Simulation summary

RPBE predicts that C at the Σ9 (114)[1-10] symmetric tilt grain boundary in fcc Rh (one solute atom per 1.23 nm²) (remark: only its sign in r2SCAN was checked against measurements; the fracture surfaces are metastable) has a Rice-Wang ΔW$_{sep}$ per solute, most favorable free-surface site on either side of the fracture (< 0 embrittling) of -0.75 eV.